Calculated properties

Q: What does r²SCAN give for TaMnAl6 intermetallic (space group P4/mmm)?
A: The maximum magnetic moment on an individual atom is 2.42 Bohr magnetons, the magnetization is 0.18 T, the Fermi-level spin polarization magnitude is 52 % and the lowest energy among non-FM spin configurations, referenced to FM is 14 meV per magnetic atom.